trigonal SnTaNbO6 (space group No. 163); r2SCAN; unsigned quadrupole coupling constant (QCC) of O: 1.44 MHz; max. NQR freq. (O): 0.429 MHz
tetragonal CaAu12 (space group No. 139); r2SCAN; optical reflectivity R at 450 nm: 45 %; optical reflectivity R at 550 nm: 60 %; optical reflectivity R at 633 nm: 74 %; optical reflectivity R at 650 nm: 75 %
monoclinic Mg2Pd2Zn3 (space group No. 12); r2SCAN; bandwidth of hyperbolic dispersion: 0.00 eV; avg. Im ε_inter for λ from 800 to 2500 nm: 32
rhombohedral AuInS2 (space group No. 166); r2SCAN; G-modulus: 15.7 GPa; Young's modulus E: 43.8 GPa; Poisson's ratio: 0.39; ρ_calc: 6.55 g/cm^3; bulk modulus (K): 58.8 GPa; AU: 13
tetragonal UOs4B4 (space group No. 142); r2SCAN; 6d-projected electron count per U site in the occupied bands: 2.8; occupied U 6d band centre relative to EF: -4.19 eV; 5f-projected electron count per U site in the occupied bands: 2.9; occupied U 5f band centre relative to EF: -1.28 eV; 5d-projected electron count per Os site in the occupied bands: 6.8; occupied Os 5d band centre relative to EF: -3.84 eV
orthorhombic Hf3Mn2Co (space group No. 47); r2SCAN; DOS at the Fermi level: 0.61 per eV per atom
hexagonal La3NiGa5 (space group No. 189); r2SCAN; plasma frequency: 2.40 eV; Fermi-surface rms average of vF: 3.10 ×10⁵ m/s; ρ·λ: 28.1 ×10⁻¹⁶ Ω m²; smallest intraband plasma frequency: 2.33 eV; largest intraband plasma frequency: 2.44 eV; resistivity scaling figure of merit ρλ for the best axis: 24.2 ×10⁻¹⁶ Ω m²
tetragonal PdCrTiO6 (space group No. 102); r2SCAN; bulk modulus B0: 230 GPa